According to HSE, a complex of Hf substituting for Zr and Nb substituting for Zr in baddeleyite (zirconia) (charge -1, spin 1, about C1 symmetry, nucleus: O with 3 Zr at 2.14 to 2.22 Å and 1 Nb at 2.27 Å, 2.27 Å from the atom with the most spin) has a p-orbital spin population in the atom's PAW sphere of 0.005 electrons.

According to HSE, a complex of Mg substituting for In and Si substituting for In in bixbyite indium oxide (#206) (charge +1, spin 1/2, on the In site with 6 O at a mean 2.18 Å and the In site with 6 O at a mean 2.19 Å, about C1 symmetry, nucleus: O with 1 Si at 1.68 Å and 1 In at 2.34 Å, 2.62 Å from the atom with the most spin) (remark: a lower, rearranged state exists) has a p-orbital spin population in the atom's PAW sphere of 0.056 electrons.

At the HSE level, a complex of C substituting for B and Si substituting for B in zinc-blende boron nitride (charge +1, spin 1/2, about Cs symmetry, nucleus: N with 2 B at 1.49 Å and 1 Si at 1.63 Å, 2.07 Å from the atom with the most spin) (remark: this charge is never the stable one) shows a p-orbital spin population in the atom's PAW sphere of 0.095 electrons.

According to HSE, a complex of Ca substituting for Al and Mg substituting for Al in w-aluminum nitride (charge 0, spin 1, about Cs symmetry, nucleus: N with 2 Al at 1.87 Å, 1 Mg at 2.06 Å and 1 Ca at 2.25 Å, 3.77 Å from the atom with the most spin) (remark: the ground state is unsure) has a p-orbital spin population in the atom's PAW sphere of 0.485 electrons.